When the (110) orthorhombic MgHg2SSe2 surface [Cmc21] (12.6 Å film) is calculated with HSE, the calculated smallest direct gap is 1.883 eV. We ran r²SCAN on Sn_Ga (site 2 of 3) in orthorhombic Ba2Pt3PdGa4 [C222] (1 in 12) and found that its substitution energy is 0.13 eV. We ran r²SCAN on the (11-20) trigonal CoNiCu2 surface [P3m1] (3.7 Å film) and found that its density of states within about 0.2 eV of the Fermi level is 0.573 states/eV per atom, its spin polarisation near the Fermi level is -52.22 % and its largest spin moment on one atom is 2.123 μB. When Sr substituting for Ca (3-fold site) in Ca5Au2 [P-1] (1 in 20) is calculated with r2SCAN+SOC (remark: doubtful: it includes the strain energy of another functional's geometry), the substitution energy is 0.15 eV. When the (10-10) hexagonal CaNi2Ga surface [P63/mmc] (7.1 Å film) is calculated with HISS, the calculated band gap is 0.00 eV. When the (10-10) surface of BaIrGa2 [P63/mmc] (11.1 Å film) is calculated with HSE, the work function is 3.08 eV. When the (100) orthorhombic RhCu5 surface [Cmmm] (3.7 Å film) is calculated with HISS, the calculated band gap is 0.00 eV. We ran rev-vdW-DF2 on Hf_Al in B2 nickel monoaluminide [Pm-3m] (6.25% Hf) and found that its density of states within about 0.4 eV of the Fermi level is 0.433 states/eV per atom.